First-principles data

We ran r2SCAN meta-GGA on ordered BaMg₀.₇₅Zn₀.₂₅ (space group Pmm2) and found that its magnetisation is 0.025 T and its spin polarisation at Fermi level is 27 %.

We ran r2SCAN meta-GGA on MgRu2Si2 (space group P4/mbm) and found that its resistivity times mean free path along worst axis is 14.8 ×10⁻¹⁶ Ω m².

When Rb4NaPa3Se8 (space group R-3m) is calculated with r²SCAN+rVV10, the energy above hull is 21 meV/atom, the cohesive energy is 4.50 eV/atom, the density is 5.57 g/cm³ and the formation energy with spin-orbit coupling is -1.583 eV/atom.

We ran r²SCAN+rVV10 on CuInNpSe₃ (space group Cmcm) and found that its computed least direct gap is 0.59 eV and its computed band gap with spin-orbit coupling is 0.39 eV.